First-principles data

Compound	Case	Theory	Remark	Result
gas-phase ligand-exchange reaction WCl5 + SiH(CH3)3 → WHCl4 + SiCl(CH3)3	-	r²SCAN-D4//ωB97X-D3(BJ)	not checked against measurements; strong spin-orbit coupling is left out	activation enthalpy at 298 K relative to the separated reactants on the doublet surface 27.8 kJ mol⁻¹
Si(100)-(2×1):Cl with one Cl on each dimer atom	etch step (*Si)2GeCl2 → the surface without it + GeCl2(g) (GeCl2 leaving; once the site has reacted with 1 Cl2; Ge in place of the reacting Si atom), surface unit cell of 1.18 nm²	RPBE//r²SCAN+rVV10	r2SCAN+rVV10 missed its lab check on barriers; includes the strain of a crowded layer	reaction barrier 0.71 eV; activation energy of the reverse reaction, measured from the adsorbed products 1.14 eV